First-principles data

When AlPt₅Sc (P4/mmm) is calculated with r2SCAN meta-GGA, the Sc 3d contribution to N(E_F) in states per eV per Sc atom is 0.36, the Pt 5d contribution to N(E_F) in states per eV per Pt atom is 0.55 and the Al 3p contribution to N(E_F) in states per eV per Al atom is 0.27.
We ran r²SCAN shifted to the HSE06 gap on CoAgS₂ (R3̄m) and found that its refractive index perpendicular to the c axis at 589 nm is 3.63 and its refractive index n_c at 589 nm is 3.61.
When Mg₃PN (P2₁/m) is calculated with r2SCAN meta-GGA, the average net Bader charge per Mg atom is 1.65 e, the average net Bader charge per P atom is -2.48 e and the average net Bader charge per N atom is -2.46 e.
We ran r2SCAN meta-GGA on ZnAgAsS₃ (Cc) and found that its c-axis hole effective mass is 0.72 m0, its hole effective mass along b is 2.2 m0 and its m_h* (⊥ bc plane) is 2.2 m0.
We ran r2SCAN meta-GGA on Al₂Pd₄YLa (P6̄m2) and found that its minimum Pd–Al interatomic distance is 2.61 Å, its minimum Y–Pd interatomic distance is 2.94 Å and its minimum La–Pd interatomic distance is 3.11 Å.
We ran r2SCAN meta-GGA on K₅CsO (C2/c) and found that its modulus of the oxygen nuclear quadrupole coupling e²Qq/h is 0.646 MHz and its max. NQR freq. (O) is 0.191 MHz.
We ran r2SCAN meta-GGA on Al₂Ga₄Mg₃ (C2/m) and found that its shear elastic modulus is 23.3 GPa, its tensile modulus is 61.9 GPa, its Poisson's coefficient ν is 0.33, its crystallographic density D_x is 3.87 g/cc, its bulk modulus of elasticity is 57.3 GPa and its elastic anisotropy (universal index) is 0.96.
When InNi₈La₃ (R3m) is calculated with r2SCAN meta-GGA, the plasma frequency ω_p is 2.22 eV, the Fermi-surface rms average of v_F is 2.23 ×10⁵ m/s, the ρλ is 23.8 ×10⁻¹⁶ Ω m², the minimum plasma frequency is 1.65 eV, the ω_p,max is 2.45 eV and the ρ_0λ along the best axis is 19.8 ×10⁻¹⁶ Ω m².
When Tl6MnTaS8 (P-43m) is calculated with r²SCAN+rVV10, the conduction-band density-of-states effective mass is 1.0 m0, the effective density of states in the conduction band at 300 K is 2.6e+19 cm^-3, the energy separation to the next conduction band of the same spin is 0.00 eV, the exchange splitting between the conduction band minima of the two spin channels is 0.74 eV, the effective mass of a hole (m*_h) is 0.25 m0 and the density-of-states mass m_d* for holes is 0.51 m0.
When VCo8 (I4/mmm) is calculated with r2SCAN meta-GGA, the average net Bader charge per V atom is 1.03 e and the average net Bader charge per Co atom is -0.13 e.
When K3NaS2 (Ibam) is calculated with r²SCAN + spin-orbit coupling, the valence-band spin splitting is 0.00 meV, the spin-splitting coefficient α_VB is 0.00 eV Å, the conduction-band spin splitting is 0.00 meV and the spin-splitting strength α in the conduction band is 0.00 eV Å.
We ran r2SCAN meta-GGA on Al₇NiLa₂ (I4₁md) and found that its reflectivity at 450 nm is 57 %, its reflectivity at 550 nm is 57 %, its reflectivity at 633 nm is 59 % and its reflectivity at 650 nm is 59 %.
We ran r²SCAN+rVV10 on C₂₄H₄₂As₂Cl₂Pt (P1̄) and found that its E_f is -0.11 eV/atom.
We ran r2SCAN meta-GGA on IrNi₃ (I4/mmm) and found that its bulk resistivity times mean free path along the axis where the product is largest is 9.97 ×10⁻¹⁶ Ω m² and its degree of spin polarization of the current is 6 %.
When Pt₃Co₃Hf₂ (Pmmm) is calculated with r2SCAN meta-GGA, the absolute value of the spin moment μ_S at the Hf site (SOC included) is 0.20 μB and the net μ_spin (SOC) is 2.79 μB per formula unit.
We ran r2SCAN meta-GGA on CuPt₃Mn (Cmcm) and found that its minimum Mn–Pt interatomic distance is 2.65 Å and its minimum Pt–Cu interatomic distance is 2.65 Å.
When RbNiC₂N₂Br (I4/mmm) is calculated with HSE06 hybrid DFT, the calculated energy gap is 3.59 eV.
When tristrontium tungstate (C2/m) is calculated with r2SCAN meta-GGA, the bulk modulus B_0 is 115 GPa.
We ran r²SCAN+rVV10 on osmium tetroxide (I4̄2m) and found that its average net Bader charge per Os atom is 2.84 e and its average net Bader charge per O atom is -0.71 e.
We ran r2SCAN meta-GGA on LaNi2Si2 (P4/nmm) and found that its bulk resistivity times mean free path along the axis where the product is largest is 25.4 ×10⁻¹⁶ Ω m².
When C₁₂H₈N₂O₅ (C2/c) is calculated with r²SCAN+rVV10, the m_h* (⊥ ab plane) is 1.2 m0, the hole effective mass along the a axis is 11 m0 and the hole effective mass along b is 14 m0.
When CaPtGe (Pnma) is calculated with HSE06 hybrid DFT, the calculated energy gap is 0.00 eV.
We ran r2SCAN meta-GGA on YTi2Rh3 (P4/mmm) and found that its bulk resistivity times mean free path along the axis where the product is largest is 50.5 ×10⁻¹⁶ Ω m².
We ran r2SCAN meta-GGA on AlAgSc (P6₃/mmc) and found that its electric field gradient (EFG) V_zz at scandium nuclei is -1.81 ×10²¹ V/m², its EFG asymmetry parameter η at the Sc site is 0.00, its modulus of the scandium nuclear quadrupole coupling e²Qq/h is 9.65 MHz, its max. NQR freq. (Sc) is 2.07 MHz, its electric field gradient (EFG) V_zz at silver nuclei is 9.05 ×10²¹ V/m² and its EFG asymmetry parameter η at the Ag site is 0.00.